{"compound": "an α-In2Se3-type monolayer of Ga2S2Se (S-Ga-S-Ga-Se from the bottom)", "system": "relaxed from a polar start, fourfold metal below and sixfold above", "method": "HSE06 on r2SCAN+rVV10 geometries", "remark": "not checked against measurements", "out-of-plane 2D polarization (positive upward) [pC/m]": -11.99, "electrostatic potential step (vacuum above minus below) [V]": -1.354}